{"formula": "cleavage of Pt(PF3)3* into Pt(PF3)2* and PF3* on PtSi(011) terminated by Si (axis convention b < a < c)", "xc": "optB88-vdW//rev-vdW-DF2", "remark": "this method puts whole depositions too far uphill", "reaction energy (each species adsorbed separately) [eV]": -0.27}
{"formula": "reaction of the WO3 model cluster WO2(OH)-OWO2OH with HF2⁻ and NH4⁺ in water that breaks the W–O bond", "case": "3 extra explicit H2O, [preassociated etchant] = 1 M, via initial coordination of the entering group to the metal", "xc": "ωB97M-V/C-PCM//B3LYP-D4", "remark": "this method missed its lab check; the metal has fewer neighbors than in many solids, so may react far more easily than its film; the metal may hold too few waters; ωB97M-V's barriers on metals are below measured ones; forms with a further bridge, which can be much lower, were left out", "Gibbs energy barrier at 25 °C (largest rise from the reactants or any minimum reached first) [kJ/mol]": 63.2, "log10 of the Eyring rate per bond in s⁻¹ (25 °C, 1 mol/L of preassociated etchant)": 1.7}
{"formula": "the reaction P2* → 2 P* on Si-terminated tetragonal MoSi2(112)", "xc": "optB88-vdW//rev-vdW-DF2", "remark": "not checked against measurements; the surface itself rearranges", "reaction energy (each species adsorbed separately) [eV]": -0.26}
{"formula": "Ta-Pd compound TaPd", "sg": "P4/nmm, #129", "case": "r2SCAN-relaxed structure", "xc": "r²SCAN + Boltzmann transport with a constant relaxation time", "remark": "this method missed its lab check on Hall coefficients for a constant mean free path; a component's sign depends on the scattering that is assumed; so anisotropic that a polycrystal's value can lie far from the mean", "ordinary weak-field Hall coefficient at 295 K (negative if electron-like) (field along a) [×10⁻¹⁰ m³/C]": 1.46, "ordinary weak-field Hall coefficient at 295 K (negative if electron-like) (field along c) [×10⁻¹⁰ m³/C]": 0.015, "ordinary weak-field Hall coefficient at 295 K (negative if electron-like) (averaged over directions) [×10⁻¹⁰ m³/C]": 0.976}
{"formula": "SiH3Cl adsorbed on Mo(111)", "xc": "detailed balance with unit sticking on optB88-vdW//rev-vdW-DF2", "remark": "the same calculation in rev-vdW-DF2 missed its lab check on binding energies; some starts fell apart, so it may be short-lived", "log10 of the desorption rate constant in s⁻¹ (200 °C)": -3.7, "log10 of the desorption rate constant in s⁻¹ (300 °C)": -0.2, "log10 of the desorption rate constant in s⁻¹ (400 °C)": 2.1}
{"formula": "a-HfO2 with an OH site density of 6.7 sites/nm²", "case": "reaction O-[C4H12NSi]* + HfCp(NMe2)3 → O-Hf(C5H5)(NMe2)2* + [C4H12NSi]NMe2 (HfCp(NMe2)3 = (cyclopentadienyl)tris(dimethylamido)hafnium) at a full inhibitor layer of bis(dimethylamino)dimethylsilane (bound by SiMe2(NMe2)2 + H* → SiC4H12N* + C2H7N; 1.7 per nm²), 1.19 nm² periodic slab, gas held at 10 Pa", "xc": "transition-state theory on optB88-vdW//r²SCAN+rVV10", "remark": "not checked against measurements; a higher saddle may lie on the way; an unconfirmed saddle; one patch of a glass that a learned potential made; other bonds change too; with estimated vibrations", "log10 of the rate constant of the reaction from the adsorbed state in s⁻¹ (250 °C)": -11.5}
{"formula": "gas-phase dissociative electron attachment e⁻ + WOCl4(NCMe) → WCl4(NCMe) + O⁻", "case": "NCMe: acetonitrile", "xc": "r²SCAN-D4//ωB97X-D3(BJ)", "remark": "not checked against measurements", "thermochemical threshold energy at 0 K [eV]": 4.54}
{"formula": "NbC (niobium monocarbide)", "sg": "Fm-3m, #225", "case": "interstitial H atom, P_H2 = 1 bar, solid solution only, compounds not considered", "xc": "r²SCAN+rVV10 on rescaled r²SCAN geometries", "remark": "not checked against measurements; the defect's cell may have distorted, which slightly raises its energy", "log10 of the solubility in H atoms per host atom (100 °C)": -29.7, "log10 of the solubility in H atoms per host atom (400 °C)": -17.8, "log10 of the solubility in H atoms per host atom (800 °C)": -12.3}
{"formula": "amorphous form of InGaZnO4", "case": "Ga atom (bonded to 4 O; 3.32 Å from the defect) at an O vacancy holding two H (charge 0; as two H on metals; the missing O was bonded to 2 In and 1 Zn; nearest metals In at 2.0 Å, In at 2.4 Å, Zn at 3.2 Å, Ga at 3.3 Å and Ga at 3.6 Å)", "xc": "LAK on r²SCAN geometries", "remark": "such values missed their lab check; a learned potential made the glass; the sign means little, as η is near 1", "quadrupole coupling C_Q of ⁷¹Ga [MHz]": -12.3}
{"formula": "HfZrO4 (HZO)", "sg": "Pc, #7", "case": "Rh-for-Hf substitution, polar orthorhombic phase, Hf and Zr in alternate (001) planes, charge -1, atom: O with 1 Rh at 1.99 Å and 2 Zr at 2.02 to 2.16 Å, 2.0 Å from the defect", "xc": "PBEsol ΔSCF on r²SCAN geometries", "remark": "such values missed their lab check", "core-level O 1s binding-energy shift (relative to the same site in the perfect crystal) [eV]": 0.13, "core-level O 1s binding-energy shift (relative to the mean over O's sites in the perfect crystal) [eV]": -0.10}
{"formula": "aqueous oxidation of the Si-H bond of Si(SiH3)3-H (a cluster model of silicon) by H2O2 with F⁻", "case": "stepwise oxidation mechanism, with 3 additional explicit waters, etchant as a preformed complex at 1 M", "xc": "ωB97M-V/SMD//B3LYP-D4", "remark": "this method missed its lab check", "gas-phase electronic part of the Gibbs energy barrier at 25 °C [kJ/mol]": 34.9, "continuum solvation part of the Gibbs energy barrier at 25 °C [kJ/mol]": 52.2, "zero-point part of the Gibbs energy barrier at 25 °C [kJ/mol]": -7.3, "thermal enthalpy part of the Gibbs energy barrier at 25 °C [kJ/mol]": 4.2, "entropic (-TΔS) part of the Gibbs energy barrier at 25 °C [kJ/mol]": 43.5}
{"formula": "the gas-phase dissociative ionization e⁻ + Ru(C4H6)(CO)3 → Ru(C4H6)(CO)2 + CO⁺ + 2 e⁻", "case": "ligand: butadiene", "xc": "B2GP-PLYP-D3(BJ)//ωB97X-D3(BJ)", "remark": "not checked against measurements", "thermochemical threshold energy at 0 K [eV]": 15.86}